* Hf3Zr3NiBi2 (space group P-62m): DFT-r2SCAN average QTAIM atomic volume of Hf 18.8 Å3, average QTAIM atomic volume of Zr 18.2 Å3, average QTAIM atomic volume of Ni 21.4 Å3, average QTAIM atomic volume of Bi 31.6 Å3
* Zr4MnPd3 (space group P4/mmm, #123): DFT-r2SCAN average QTAIM atomic volume of Zr 15.4 Å3, average QTAIM atomic volume of Mn 19.4 Å3, average QTAIM atomic volume of Pd 22.5 Å3
* Cr5GeB2 (space group I4/mcm, #140): DFT-r2SCAN average QTAIM atomic volume of Cr 10.3 Å3, average QTAIM atomic volume of Ge 16.8 Å3, average QTAIM atomic volume of B 9.7 Å3
* Sr3Cu3(PO4)4 (space group P21/c, #14): r2SCAN+U average QTAIM atomic volume of Sr 17.3 Å3, average QTAIM atomic volume of Cu 10.0 Å3, average QTAIM atomic volume of P 2.8 Å3, average QTAIM atomic volume of O 15.5 Å3
* MgCuAuGa (space group F-43m): DFT-r2SCAN average QTAIM atomic volume of Mg 5.4 Å3, average QTAIM atomic volume of Cu 15.9 Å3, average QTAIM atomic volume of Au 25.1 Å3, average QTAIM atomic volume of Ga 15.2 Å3
* Cs2Pb3HgBr8 (space group R3m, #160): r2SCAN+rVV10 average QTAIM atomic volume of Cs 40.4 Å3, average QTAIM atomic volume of Pb 25.5 Å3, average QTAIM atomic volume of Hg 47.0 Å3, average QTAIM atomic volume of Br 42.7 Å3
* Ba3Cu4Zn2 (space group C2/m): DFT-r2SCAN average QTAIM atomic volume of Ba 31.0 Å3, average QTAIM atomic volume of Cu 22.6 Å3, average QTAIM atomic volume of Zn 22.5 Å3
* LaPd5As2 (space group Immm, #71): DFT-r2SCAN average QTAIM atomic volume of La 21.6 Å3, average QTAIM atomic volume of Pd 17.8 Å3, average QTAIM atomic volume of As 16.6 Å3